DFT results

1. HgMg3Te4 (P-43m, #215): r2SCAN meta-GGA largest eigenvalue of κ_lat (r2SCAN, phonon BTE, T = 300 K) 2.54 W/mK, lattice thermal conductivity enhancement on isotopic purification at room temperature (r2SCAN) 2.14 %
2. Mg3CaO4 (Imm2, #44): r2SCAN meta-GGA largest eigenvalue of κ_lat (r2SCAN, phonon BTE, T = 300 K) 26.13 W/mK
3. ZnMg3S4 (P-43m, #215): r2SCAN meta-GGA largest eigenvalue of κ_lat (r2SCAN, phonon BTE, T = 300 K) 17.75 W/mK
4. perovskite ZnKF3: r2SCAN meta-GGA largest eigenvalue of κ_lat (r2SCAN, phonon BTE, T = 300 K) 3.32 W/mK
5. MgAs4 (P41212): r2SCAN meta-GGA largest eigenvalue of κ_lat (r2SCAN, phonon BTE, T = 300 K) 3.26 W/mK
6. coesite (SiO2) (C2/c): r²SCAN+rVV10 largest eigenvalue of κ_lat (r2SCAN, phonon BTE, T = 300 K) 10.44 W/mK
7. AgZn2InTe4 (I-4), temperature: 300: r2SCAN meta-GGA largest eigenvalue of κ_lat (r2SCAN, phonon BTE, T = 300 K) 3.84 W/mK, isotopically pure average lattice thermal conductivity at room temperature (r2SCAN, BTE) 3.84 W/mK, proportion of heat-carrying phonon scattering due to four-phonon interactions in an r2SCAN BTE calculation at room temperature 21.4 %, cutoff MFP giving half of the total lattice thermal conductivity at room temperature by the BTE with the r2SCAN meta-GGA 140.9 nm, lattice thermal conductivity κa at room temperature from r2SCAN BTE calculations 3.84 W/mK, BTE-calculated b-direction phonon thermal conductivity κph at room temperature in r2SCAN 3.84 W/mK
8. MgGeO3 (P21/c, #14): r2SCAN meta-GGA largest eigenvalue of κ_lat (r2SCAN, phonon BTE, T = 300 K) 10.53 W/mK
9. ZrO2 (Pca21, #29): r2SCAN meta-GGA largest eigenvalue of κ_lat (r2SCAN, phonon BTE, T = 300 K) 9.73 W/mK, lattice thermal conductivity enhancement on isotopic purification at room temperature (r2SCAN) 1.01 %
10. α-As2Te3 (C2/m, #12): r²SCAN+rVV10 largest eigenvalue of κ_lat (r2SCAN, phonon BTE, T = 300 K) 2.12 W/mK
11. NaSbTeO6 (P-31c, #163): r2SCAN meta-GGA largest eigenvalue of κ_lat (r2SCAN, phonon BTE, T = 300 K) 17.75 W/mK
12. PbCa3Se4 (R-3m, #166), temperature: 300: r2SCAN meta-GGA largest eigenvalue of κ_lat (r2SCAN, phonon BTE, T = 300 K) 2.48 W/mK, isotopically pure average lattice thermal conductivity at room temperature (r2SCAN, BTE) 2.26 W/mK, proportion of heat-carrying phonon scattering due to four-phonon interactions in an r2SCAN BTE calculation at room temperature 12.7 %, cutoff MFP giving half of the total lattice thermal conductivity at room temperature by the BTE with the r2SCAN meta-GGA 9.6 nm, lattice thermal conductivity κa at room temperature from r2SCAN BTE calculations 2.48 W/mK, BTE-calculated b-direction phonon thermal conductivity κph at room temperature in r2SCAN 2.48 W/mK
13. BaTe3O7 (P21/c, #14): r2SCAN meta-GGA largest eigenvalue of κ_lat (r2SCAN, phonon BTE, T = 300 K) 1.26 W/mK
14. VSmO4 (I41/amd, #141): r2SCAN meta-GGA largest eigenvalue of κ_lat (r2SCAN, phonon BTE, T = 300 K) 10.43 W/mK
15. SiTe (Cmc21, #36): r²SCAN+rVV10 largest eigenvalue of κ_lat (r2SCAN, phonon BTE, T = 300 K) 13.85 W/mK
16. monoclinic Li2CO3: r2SCAN meta-GGA largest eigenvalue of κ_lat (r2SCAN, phonon BTE, T = 300 K) 8.47 W/mK
17. ScInTe3 (R3m), temperature: 300: r²SCAN+rVV10 largest eigenvalue of κ_lat (r2SCAN, phonon BTE, T = 300 K) 5.59 W/mK, isotopically pure average lattice thermal conductivity at room temperature (r2SCAN, BTE) 4.22 W/mK, proportion of heat-carrying phonon scattering due to four-phonon interactions in an r2SCAN BTE calculation at room temperature 11.5 %, cutoff MFP giving half of the total lattice thermal conductivity at room temperature by the BTE with the r2SCAN meta-GGA 39.2 nm, lattice thermal conductivity κa at room temperature from r2SCAN BTE calculations 5.59 W/mK, BTE-calculated b-direction phonon thermal conductivity κph at room temperature in r2SCAN 5.59 W/mK
18. Cd2OS (I-42d): r2SCAN meta-GGA largest eigenvalue of κ_lat (r2SCAN, phonon BTE, T = 300 K) 5.40 W/mK
19. BiRbO2 (C2/c, #15): r²SCAN+rVV10 largest eigenvalue of κ_lat (r2SCAN, phonon BTE, T = 300 K) 3.81 W/mK
20. Be2TeSe (I-42d, #122): r²SCAN+rVV10 largest eigenvalue of κ_lat (r2SCAN, phonon BTE, T = 300 K) 44.75 W/mK
21. cubic AlAs: r2SCAN meta-GGA largest eigenvalue of κ_lat (r2SCAN, phonon BTE, T = 300 K) 101.93 W/mK
22. chalcopyrite NaPN2 (I-42d, #122): r2SCAN meta-GGA largest eigenvalue of κ_lat (r2SCAN, phonon BTE, T = 300 K) 18.18 W/mK
23. Zn3CaO4 (Cm, #8): r2SCAN meta-GGA largest eigenvalue of κ_lat (r2SCAN, phonon BTE, T = 300 K) 12.66 W/mK
24. In2CuPS2 (I-4m2, #119): r2SCAN meta-GGA largest eigenvalue of κ_lat (r2SCAN, phonon BTE, T = 300 K) 8.70 W/mK